[DFT-PBEsol] Cd4S3O [Pm-3m] (remark: doubtful: the cell and its end members may not have kept one structure): energy of mixing from CdO and CdS in the Fm-3m structure = 119.8 meV/atom